{"compound": "GaMe3 adsorbed on a free sheet of graphene", "system": "coverage 0.77 per nm², intact", "method": "r²SCAN+rVV10", "shortest adsorbate-surface Ga(ads)···C(surf) contact (non-bonded) [angstrom]": 3.21}
{"compound": "GaMe3 adsorbed on Si(111), with one CH3 on each top Si atom", "system": "coverage 0.87 per nm², intact", "method": "r²SCAN+rVV10", "shortest adsorbate-surface Ga(ads)···C(surf) contact (non-bonded) [angstrom]": 3.03}